Formula, System, Functional, Remark, Result
amorphous HfO2 with 6.7 OH per nm², "reaction O-H* + HfCl4 → O-HfCl3* + HCl at a full inhibitor layer of pivalic acid (bound by tBuCOOH + OH* → C5H9O2* + H2O; 3.3 per nm²), 1.19 nm² cell, gas at 10 Pa", transition-state theory on optB88-vdW//r2SCAN+rVV10, "not checked against measurements; one patch of a glass that a learned potential made; the inhibitors move aside, over an unknown barrier; with estimated vibrations", −k_B d ln k_des/d(1/T) of the gaseous product at 250 °C 0.61 eV; log10[k_des(product) (s⁻¹)] at 250 °C 8.4
"methylated amorphous SiO2 (a model of SiOCH), with 2.8 Si-CH3 and 1.4 OH per nm²", "reaction [C7H18NO2Si]* + Ru(tmm)(CO)3 → [C7H18NO2Si]Ru(tmm)(CO)2* + CO (Ru(tmm)(CO)3 = tricarbonyl(trimethylenemethane)ruthenium) at a full inhibitor layer of (3-aminopropyl)triethoxysilane (bound by APTES + H* → SiC7H18NO2* + C2H6O; 0.7 per nm²), 1.45 nm² cell, gas at 10 Pa", transition-state theory on r2SCAN+rVV10, not checked against measurements; one patch of a glass that a learned potential made; the slab may have a lower form; with estimated vibrations, "−k_B d ln k_des/d(1/T) of the gaseous product at 250 °C 0.17 eV; log₁₀ of the Arrhenius prefactor for desorption of the gaseous reaction product, in s⁻¹, at 250 °C 14.0; log10[k_des(product) (s⁻¹)] at 250 °C 12.4"